Computed values

HSE06 at r2SCAN's lattice gives B on C's site next to P on Si's site in 4H-SiC [P63mc] (4H polytype, charge 0, C3v symmetry) a ⟨d(P–C)⟩ over 3 C neighbors of the defect P of 1.833 angstrom and a length of the defect's B-P bond of 1.851 angstrom.
r2SCAN on HSE06 geometries predicts that Y on Zr's site in HfZrO4 [Pc] (polar orthorhombic phase, Hf and Zr in alternate (001) planes, charge 0, spin 1/2, about C1 symmetry, nucleus: Zr with 7 O at 1.98 to 2.27 Å, 3.12 Å from the atom with the most spin) (remark: a lower, rearranged state exists; the isotropic part lacks core polarization; in a test radical the isotropic part was over 25% off the all-electron value) has an axial hyperfine parameter b of ⁹¹Zr (defined by A∥ = a + 2b) of -0.37 MHz.
RPBE on r2SCAN+rVV10 geometries predicts that a shorted capacitor of wurtzite AlN (0001) between Pt(111) electrodes (8 cation planes thick, fcc Pt strained to fit the film, abrupt single-domain model, with 1/3 N removed and 1/3 O added for each outermost cation at its top interface, polarized away from the top interface) (remark: not checked against measurements; an electrode reconstructed; an electrode reconstructed in the reference capacitor; includes any change in the interface's reconstruction) has an energy of replacing N at the stoichiometric interface, relative to N2 and O2 at 0 K, uncorrected of -3.67 eV per N replaced.
r2SCAN on HSE06 geometries predicts that N on O's site next to a vacancy of Y in cubic Y2O3 [Ia-3] (charge -3, spin 1/2, on the Y site with 6 O at a mean 2.28 Å, about C1 symmetry, nucleus: Y with 1 N at 2.23 Å and 5 O at 2.23 to 2.43 Å, 2.23 Å from the atom with the most spin) (remark: the isotropic part lacks core polarization) has a ⁸⁹Y isotropic hyperfine coupling constant of 10.6 MHz and a ⁸⁹Y uniaxial hyperfine constant (A∥ − a_iso)/2 of -0.58 MHz.
r2SCAN+rVV10 on rescaled r2SCAN geometries gives one He atom captured by the Mo monovacancy in AlMo3 [Pm-3n] (He in a Mo vacancy surrounded by 10 Mo and 4 Al, vacancy creation included, He supplied as gas, removed Mo to pure Mo) (remark: not checked against measurements) a solution energy without ZPE correction of 4.94 eV and a zero-point-corrected dissolution energy (zero-point term from r²SCAN) of 5.02 eV.
r2SCAN+rVV10 on r2SCAN geometries predicts that an extra Mn atom in amorphous HfO2 (charge +1, Fermi level at mid-gap, mean over cells' lowest sites) (remark: not checked against measurements; a learned potential made the glass; an electronic state is unsure; the glass settled further in some cells; charge or spin leaves the guest in some cells) has a solution energy referenced to bulk Mn of -0.04 eV and an E_sol vs. isolated Mn atom of -3.50 eV.
r2SCAN+rVV10 on rescaled r2SCAN geometries gives one C atom captured by the Rh monovacancy in rhodium silicide [Pnma] (C with 4 Si and 1 Rh neighbours, host Si off its lattice sites, vacancy formation included, μ_C from diamond, μ_Rh from elemental Rh) (remark: not checked against measurements) a solution energy without ZPE correction of 4.49 eV.
PBEsol predicts that W diffusion along the coincidence interface of Ru(0001) with Al-terminated α-Al2O3(0001) (3:1 surface unit cells, twist angle 30°, in-plane strain in Al2O3 of -1.6% and -1.6%) (remark: the same calculation in r2SCAN missed its lab check; an idealized interface; the cell's two interfaces act on each other across the thin layer) has a substitutional tungsten energy relative to the most stable tungsten state there of 0.00 eV.